Simulation summary

## CaPtSc2O5 (space group Cmcm, No. 63)
DFT (r2SCAN) results
volume per atom: 12.7 Å³ per atom

## Na3Cu2V3F22 (space group P-1)
r2SCAN+U+rVV10 results
ρ: 3.40 g/cm³
E_hull (compound itself excluded from the hull): 26 meV/atom

## Ba2Pb2BiO8 (space group C2/m, No. 12)
DFT (r2SCAN) results
ωp,min over all directions: 0.68 eV
maximum directional plasma frequency ωp,max: 1.92 eV
root-mean-square band velocity at EF: 2.11 10⁵ m/s
ρλ figure of merit: 65.3 10⁻¹⁶ Ω m²
minimum ρλ over the transport axes: 32.9 10⁻¹⁶ Ω m²
resistivity × electron MFP, worst axis: 239.2 10⁻¹⁶ Ω m²

## Ti4H (space group Pm-3m)
DFT (r2SCAN) results
computed band gap: 0.00 eV